Zn2P2SeS5 [P-1], (001) surface; band alignment (HSE06, as a correction to r2SCAN+rVV10); HSE06 driving force for photocatalytic H₂ evolution at pH 7: 0.63 eV; depth of the valence band edge below the water oxidation level at pH 7 with the HSE06 hybrid functional: 1.21 eV; HSE06 limiting driving force for water splitting at pH 7 on the most stable surface: 0.63 eV